Computed values

a-InGaZnO4 (cooling rate 3 K/ps), O atom (bonded to 3 Ga and 1 Zn; 3.09 Å from the defect) at interstitial H (charge +1; as a hydroxyl; nearest metals Ga at 2.3 Å, Zn at 2.4 Å, Zn at 2.5 Å, Ga at 2.6 Å and Zn at 3.2 Å)
functional: DFT (r2SCAN)
remark: such values missed their lab check; a learned potential made the glass
quadrupole coupling C_Q of ¹⁷O: -3.13 MHz
field-gradient asymmetry η: 0.46

amorphous InGaZnO_x (In/Ga/Zn molar ratio 1/3/6), O atom (bonded to 1 In and 3 Zn at 1.94 to 2.13 Å), defect-free, melt-quenched sample 1
functional: LAK on r2SCAN geometries
remark: such values missed their lab check; a learned potential made the glass
quadrupole coupling C_Q of ¹⁷O: -1.77 MHz